Simulation summary

[PBE] cubic CdO₆Sr₂W: calculated lowest direct bandgap = 3.098 eV
[PBEsol] tetragonal Cs₂CuF₆Sb in P4/mmm, tetragonal: D_calc = 4.852 g/cm3, nearest-neighbor distance averaged over all atoms = 2.328 Å, cell parameter a = 4.374 Å, c = 10.11 Å, avg. NN distance at the Sb site (6 neighbors) = 2.170 Å
[GFN1-xTB (tight binding)] hexagonal ordered Si₀.₅Ge₀.₅ in P6₃mc, hexagonal, -4.5% biaxial (0001) strain at constant perpendicular cell length: lowest zone-centre optic mode frequency (negative when imaginary) = 37.68 cm⁻¹
[PBEsol] Ta in Im-3m: electronic density of states near the Fermi level (within about 0.2 eV) = 1.306 states/eV per atom, average Fermi velocity = 6.119 10⁵ m/s
[PW91] Sn2PtSe6 in P-3m1 (remark: doubtful: it includes the strain energy of another functional's geometry): formation energy per atom = -0.32 eV/atom
[PBEsol] orthorhombic ordered CuGa₀.₅Al₀.₅O₂ in Pnnm, orthorhombic, -4.5% biaxial (001) strain at constant perpendicular cell length (remark: doubtful): mh* (harmonic average over directions) = 2.136 m₀
[PBEsol] monoclinic O₅TaV in P2₁/m, monoclinic, uniaxial strain ∥ [100]: +1%: maximum first-shell bond length around tantalum = 2.221 Å, mean transverse normal strain = -0.170 %
[r²SCAN] trigonal AlGa₅N₆ in P3m1, trigonal, -3.6% isotropic strain within the (10-10) plane: volume per atom = 10.7 A^3/atom